Crystal & Space group & System & Theory & Remark & Result \\
\hline
ordered Hf$_{0.2}$Zr$_{0.8}$ & Immm & +2% isotropic strain within the (010) plane & r²SCAN+SOC & - & density of states within about 0.2 eV of the Fermi level 0.835 states/eV per atom; energy relative to the unstrained cell 11.52 meV/atom; mean in-plane stress, positive in tension 3.817 GPa \\
LaReSi2 & Cmcm & on the lattice of LaMnSi2 & PBEsol & - & density of states within about 0.2 eV of the Fermi level 0.584 states/eV per atom \\
ordered Hf$_{0.5}$Zr$_{0.5}$Cu$_{2}$ & F$\bar{4}$3m & - & WC & - & density of states within about 0.2 eV of the Fermi level 1.330 states/eV per atom \\
Ge$_{4}$Si$_{3}$C & Pm & -3.6% isotropic strain within the (100) plane & GFN1-xTB (tight binding) & doubtful: it relaxed to a cell whose proportions differ from the given one's by over 8% & density of states within about 0.2 eV of the Fermi level 0.486 states/eV per atom; energy relative to the unstrained cell 17.10 meV/atom; mean in-plane stress, positive in tension -3.834 GPa \\
SrAg$_{2}$PbS$_{4}$ & I$\bar{4}$2m & - & HISS & doubtful: the cells may differ in a second way, such as a distortion that only some of them made, so their differences needn't come from the stated change & density of states within about 0.2 eV of the Fermi level 0.223 states/eV per atom \\
TiNb2MoN4 & Pmm2 & - & PBEsol & - & density of states within about 0.2 eV of the Fermi level 0.222 states/eV per atom; shear modulus (Hill average) 207.7 GPa; Young's modulus (Hill average) 517.3 GPa; Poisson's ratio (Hill average) 0.245; longitudinal speed of sound in a polycrystal 8.754 km/s; transverse speed of sound in a polycrystal 5.085 km/s \\
Ru$_{2}$CuAl & Pmmm & - & LDA & - & density of states within about 0.2 eV of the Fermi level 1.297 states/eV per atom; mean Fermi velocity 3.395 10⁵ m/s \\
VZr$_{2}$CN$_{2}$ & Imm2 & - & r²SCAN+rVV10 & - & density of states within about 0.2 eV of the Fermi level 0.492 states/eV per atom \\
LaTiSi & P4/nmm & - & rev-vdW-DF2 & - & density of states within about 0.2 eV of the Fermi level 1.267 states/eV per atom \\
Zr$_{5}$Te & C2/m & - & HSE06 & doubtful: it relaxed to a cell whose proportions differ from the given one's by over 8% & density of states within about 0.2 eV of the Fermi level 0.671 states/eV per atom \\
MgHfZnGa & Pmmm & - & PBEsol & - & density of states within about 0.2 eV of the Fermi level 0.337 states/eV per atom; mean Fermi velocity 6.303 10⁵ m/s \\
Ti$_{4}$PtLi & P4/mmm & - & HSE06 & - & density of states within about 0.2 eV of the Fermi level 0.417 states/eV per atom \\